Calculated properties

MACE-MPA-0+D3(BJ) (machine-learned potential) predicts that neutral Ti<sub>Mg</sub> (site 1 of 2) in rhombohedral GeMg<sub>2</sub>O<sub>6</sub>Ti (R3) (40 atoms per supercell, pure elements as reference) has a defect formation energy of -0.32 eV. DFT-PBEsol gives AsLu2S8V (No. 119) a volume of 23.0 Å³ per atom. DFT-PBE gives the (100) tetragonal Fe<sub>2</sub>Si<sub>2</sub>Y surface (I4/mmm) (d<sub>slab</sub> = 5.9 Å) (remark: doubtful: it includes the strain energy of another functional's geometry) a surface energy of 2.37 J/m². DFT-PBE gives the (100) orthorhombic GaIn<sub>2</sub>Te<sub>3</sub> surface (Immm) (d<sub>slab</sub> = 8.7 Å) a work function of 4.61 eV. DFT-PBEsol predicts that the (100) tetragonal Al<sub>2</sub>GaP<sub>3</sub> surface (I-4m2) (d<sub>slab</sub> = 3.9 Å) has an ionization potential of 5.88 eV. DFT-PBE gives AgNaBr2 (R-3m) a computed widest gap near the Fermi level of 2.154 eV and a computed gap between filled and empty levels of 2.154 eV. DFT-PBE gives the (10-10) wurtzite copper(I) chloride surface (d<sub>slab</sub> = 9.9 Å) an ionization potential of 5.44 eV. DFT-PBEsol predicts that tetragonal CSi<sub>5</sub> (I-4m2) has a density of states within about 0.4 eV of the Fermi level of 0.099 states/eV per atom. SevenNet-l3i5 (machine-learned potential) gives monoclinic CGe<sub>9</sub>Sn<sub>2</sub> (Cm) a shear modulus (Hill average) of 21.08 GPa, a Young's modulus (Hill average) of 57.01 GPa and a highest zone-centre vibration of the computed cell of 514.4 cm⁻¹. DFT-PBEsol predicts that monoclinic Se<sub>5</sub>Te (C2) has a volume of 25.2 Å³ per atom. DFT-PBE predicts that the (0001) facet of rhombohedral Sc<sub>2</sub>O<sub>3</sub> (scandium oxide) (R-3c) (d<sub>slab</sub> = 4.8 Å) has a surface energy of 1.39 J/m². DFT-PBE predicts that the (11-20) surface of Zn2SSe (P3m1) (3.9 Å film) has an ionization potential of 6.15 eV.